At the transition-state theory on rev-vdW-DF2//r2SCAN+rVV10 level, the reaction Hf(OtBu)4 → Hf(OtBu)3* + OtBu* (Hf(OtBu)4 = tetrakis(tert-butoxo)hafnium) at a full inhibitor layer of butylphosphonic acid (bound by BuPO3H2 → PC4H10O3* + ½ H2; 5.4 per nm²) on bare (110) face of tungsten (1.48 nm² surface unit cell, gas-phase pressure of 10 Pa) (remark: not checked against measurements; a structure isn't fully relaxed; a surface atom is drawn up, over an unknown barrier; from a constrained structure, not a true saddle; the top may be a constrained point on the way into the layer; with estimated vibrations) shows a log10[k(250 °C)/s⁻¹] for the adsorbed precursor state reacting of -80.8.
According to transition-state theory on rev-vdW-DF2//r2SCAN+rVV10, the reaction Hf(NMe2)4 → Hf(NMe2)3* + NMe2* (Hf(NMe2)4 = tetrakis(dimethylamido)hafnium) at a full inhibitor layer of pivalic acid (bound by tBuCOOH → C5H9O2* + ½ H2; 3.8 per nm²), less one molecule per cell, on bare Ru(0001) (1.57 nm² cell, gas at 10 Pa) (remark: not checked against measurements; from a constrained structure, not a true saddle; the inhibitors move aside, over an unknown barrier; with estimated vibrations) has a log10[k(250 °C)/s⁻¹] for the adsorbed precursor state reacting of -27.5.